Calculated properties

crystal; space group; functional; remark; result
Be2CuInS4; I-42m; GGA-PBEsol; -; "elastic constant C13 70.28 GPa; elastic constant C33 129.0 GPa; elastic constant C44 55.71 GPa; Poisson's ratio (Hill average) 0.296; longitudinal speed of sound in a polycrystal 6.005 km/s; transverse speed of sound in a polycrystal 3.231 km/s"
YCaSe2; P4/mmm, tetragonal; GGA-PBEsol; -; "elastic constant C13 16.89 GPa; elastic constant C33 173.2 GPa; elastic constant C44 29.00 GPa; Poisson's ratio (Hill average) 0.244; longitudinal speed of sound in a polycrystal 5.045 km/s; transverse speed of sound in a polycrystal 2.935 km/s"
Ga2Sc2LaN5; R-3m, rhombohedral; GGA-PBEsol; -; "elastic constant C13 105.7 GPa; elastic constant C33 372.4 GPa; elastic constant C44 57.61 GPa; Poisson's ratio (Hill average) 0.359; longitudinal speed of sound in a polycrystal 6.484 km/s; transverse speed of sound in a polycrystal 3.044 km/s"
SnCdLi2Br6; R3, rhombohedral; r²SCAN; -; "elastic constant C13 18.14 GPa; elastic constant C33 38.76 GPa; elastic constant C44 10.71 GPa; Poisson's ratio (Hill average) 0.329; longitudinal speed of sound in a polycrystal 2.991 km/s; transverse speed of sound in a polycrystal 1.510 km/s"
Ru2MoW; P4/mmm, tetragonal; r²SCAN; -; "elastic constant C13 262.1 GPa; elastic constant C33 422.8 GPa; elastic constant C44 151.4 GPa; Poisson's ratio (Hill average) 0.328; longitudinal speed of sound in a polycrystal 5.896 km/s; transverse speed of sound in a polycrystal 2.984 km/s"
HfZnAg2Te4; I-4, tetragonal; GGA-PBEsol; -; "elastic constant C13 43.72 GPa; elastic constant C33 60.36 GPa; elastic constant C44 11.74 GPa; Poisson's ratio (Hill average) 0.401; longitudinal speed of sound in a polycrystal 3.090 km/s; transverse speed of sound in a polycrystal 1.255 km/s"
Sc2AgAsSe2; I-4m2, tetragonal; GGA-PBEsol; -; "elastic constant C13 52.26 GPa; elastic constant C33 54.90 GPa; elastic constant C44 7.24 GPa; Poisson's ratio (Hill average) 0.444; longitudinal speed of sound in a polycrystal 3.812 km/s; transverse speed of sound in a polycrystal 1.211 km/s"
MgSrO2; P3121, trigonal; PBEsol+D3; -; "elastic constant C13 60.07 GPa; elastic constant C33 144.5 GPa; elastic constant C44 33.96 GPa; Poisson's ratio (Hill average) 0.331; longitudinal speed of sound in a polycrystal 6.059 km/s; transverse speed of sound in a polycrystal 3.045 km/s"
ScAgGa; P-6m2; GGA-PBEsol; -; "elastic constant C13 57.00 GPa; elastic constant C33 119.4 GPa; elastic constant C44 45.73 GPa; Poisson's ratio (Hill average) 0.274; longitudinal speed of sound in a polycrystal 4.887 km/s; transverse speed of sound in a polycrystal 2.728 km/s"
MgK2GeTe4; I-42m, tetragonal; GGA-PBEsol; -; "elastic constant C13 9.39 GPa; elastic constant C33 50.72 GPa; elastic constant C44 8.74 GPa; Poisson's ratio (Hill average) 0.268; longitudinal speed of sound in a polycrystal 2.755 km/s; transverse speed of sound in a polycrystal 1.550 km/s"
SnRh2Y; I4/mmm, tetragonal; GGA-PBEsol; -; "elastic constant C13 135.5 GPa; elastic constant C33 196.8 GPa; elastic constant C44 68.70 GPa; Drude plasma energy (mean over directions) 4.536 eV; Drude plasma energy (in the basal plane) 2.486 eV; Drude plasma energy (along c) 7.026 eV"
AlGaSc2N4; P4/mmm, tetragonal; GGA-PBEsol; -; "elastic constant C13 131.3 GPa; elastic constant C33 374.5 GPa; elastic constant C44 176.8 GPa; Poisson's ratio (Hill average) 0.204; longitudinal speed of sound in a polycrystal 9.333 km/s; transverse speed of sound in a polycrystal 5.690 km/s"
In2S2Te; I41md, tetragonal; r²SCAN; -; "elastic constant C13 10.06 GPa; elastic constant C33 34.14 GPa; elastic constant C44 13.45 GPa; Poisson's ratio (Hill average) 0.227; longitudinal speed of sound in a polycrystal 2.850 km/s; transverse speed of sound in a polycrystal 1.694 km/s"
CuNa5O2Te; P4/mmm, tetragonal; GGA-PBEsol; -; "elastic constant C13 23.66 GPa; elastic constant C33 65.88 GPa; elastic constant C44 11.00 GPa; Poisson's ratio (Hill average) 0.299; longitudinal speed of sound in a polycrystal 4.267 km/s; transverse speed of sound in a polycrystal 2.283 km/s"
CdAgZr2; P4/mmm, tetragonal; GGA-PBEsol; -; "elastic constant C13 93.84 GPa; elastic constant C33 159.2 GPa; elastic constant C44 73.40 GPa; Poisson's ratio (Hill average) 0.347"
InSc2Y3N6; P3m1, trigonal; GGA-PBEsol; -; "elastic constant C13 94.98 GPa; elastic constant C33 354.0 GPa; elastic constant C44 107.8 GPa; Poisson's ratio (Hill average) 0.236; longitudinal speed of sound in a polycrystal 7.559 km/s; transverse speed of sound in a polycrystal 4.442 km/s"
Pt9CoMn2; P-3m1, trigonal; GGA-PBEsol; not the ground state; "elastic constant C13 166.0 GPa; elastic constant C33 421.9 GPa; elastic constant C44 90.21 GPa; largest spin moment on one atom 3.745 μB; Poisson's ratio (Hill average) 0.320; longitudinal speed of sound in a polycrystal 4.611 km/s"
MgZn4S5; I-4m2; GGA-PBEsol; -; "elastic constant C13 61.52 GPa; elastic constant C33 100.3 GPa; elastic constant C44 39.39 GPa; Poisson's ratio (Hill average) 0.323; longitudinal speed of sound in a polycrystal 5.516 km/s; transverse speed of sound in a polycrystal 2.820 km/s"
InAlO3; R3c; r²SCAN; -; "elastic constant C13 93.63 GPa; elastic constant C33 266.5 GPa; elastic constant C44 100.1 GPa; Poisson's ratio (Hill average) 0.259; longitudinal speed of sound in a polycrystal 7.370 km/s; transverse speed of sound in a polycrystal 4.204 km/s"
CdBa4Te5; I4/mmm, tetragonal; GGA-PBEsol; -; "elastic constant C13 12.96 GPa; elastic constant C33 74.65 GPa; elastic constant C44 9.37 GPa; Poisson's ratio (Hill average) 0.288; longitudinal speed of sound in a polycrystal 3.144 km/s; transverse speed of sound in a polycrystal 1.716 km/s"
Al4BP5; I-4m2, tetragonal; GGA-PBEsol; -; "elastic constant C13 70.64 GPa; elastic constant C33 167.1 GPa; elastic constant C44 63.22 GPa; Poisson's ratio (Hill average) 0.271; Vickers hardness (empirical estimate) 7.823 GPa; longitudinal speed of sound in a polycrystal 8.205 km/s"
TaNi; P4/mmm; LDA; -; "elastic constant C13 192.7 GPa; elastic constant C33 345.6 GPa; elastic constant C44 119.5 GPa; Poisson's ratio (Hill average) 0.382; longitudinal speed of sound in a polycrystal 4.676 km/s; transverse speed of sound in a polycrystal 2.042 km/s"
PbSr2S3; P-3m1, trigonal; GGA-PBEsol; -; "elastic constant C13 40.75 GPa; elastic constant C33 87.43 GPa; elastic constant C44 45.14 GPa; Poisson's ratio (Hill average) 0.253; longitudinal speed of sound in a polycrystal 4.446 km/s; transverse speed of sound in a polycrystal 2.557 km/s"
CoYSi; P4/nmm, tetragonal; GGA-PBEsol; -; "elastic constant C13 84.75 GPa; elastic constant C33 108.1 GPa; elastic constant C44 63.86 GPa; largest spin moment on one atom 0.037 μB; Poisson's ratio (Hill average) 0.273; longitudinal speed of sound in a polycrystal 5.482 km/s"
Co2RhNb; P4/mmm, tetragonal; HSE; -; "elastic constant C13 181.2 GPa; elastic constant C33 420.2 GPa; elastic constant C44 193.3 GPa; Poisson's ratio (Hill average) 0.254; longitudinal speed of sound in a polycrystal 6.815 km/s; transverse speed of sound in a polycrystal 3.915 km/s"
GaAlNa2S4; I-4, tetragonal; LDA; -; "elastic constant C13 35.11 GPa; elastic constant C33 31.67 GPa; elastic constant C44 22.42 GPa; Poisson's ratio (Hill average) 0.384; longitudinal speed of sound in a polycrystal 4.444 km/s; transverse speed of sound in a polycrystal 1.929 km/s"
AlW2; P-3m1, trigonal; HSE; -; "elastic constant C13 118.4 GPa; elastic constant C33 494.5 GPa; elastic constant C44 93.06 GPa; Poisson's ratio (Hill average) 0.304; longitudinal speed of sound in a polycrystal 5.313 km/s; transverse speed of sound in a polycrystal 2.822 km/s"
Zn2HgMgS4; R3m, rhombohedral; GGA-PBEsol; -; "elastic constant C13 44.83 GPa; elastic constant C33 120.1 GPa; elastic constant C44 18.52 GPa; Poisson's ratio (Hill average) 0.347; longitudinal speed of sound in a polycrystal 4.543 km/s; transverse speed of sound in a polycrystal 2.200 km/s"
Zn2HgMgSe4; P3m1, trigonal; BEEF-vdW; -; "elastic constant C13 28.67 GPa; elastic constant C33 88.62 GPa; elastic constant C44 14.87 GPa; Poisson's ratio (Hill average) 0.327; longitudinal speed of sound in a polycrystal 3.647 km/s; transverse speed of sound in a polycrystal 1.850 km/s"
ScMgTlCl6; P312, trigonal; GGA-PBEsol; -; "elastic constant C13 14.70 GPa; elastic constant C33 19.46 GPa; elastic constant C44 8.62 GPa; Poisson's ratio (Hill average) 0.318; longitudinal speed of sound in a polycrystal 3.155 km/s; transverse speed of sound in a polycrystal 1.629 km/s"
Al2AgTi; P-6m2, hexagonal; GGA-PBEsol; -; "elastic constant C13 71.09 GPa; elastic constant C33 231.5 GPa; elastic constant C44 70.51 GPa; Poisson's ratio (Hill average) 0.263; longitudinal speed of sound in a polycrystal 6.088 km/s; transverse speed of sound in a polycrystal 3.453 km/s"
AuF; I41/amd; GGA-PBEsol; -; "elastic constant C13 23.95 GPa; elastic constant C33 43.08 GPa; elastic constant C44 11.28 GPa; Poisson's ratio (Hill average) 0.359; longitudinal speed of sound in a polycrystal 1.957 km/s; transverse speed of sound in a polycrystal 0.919 km/s"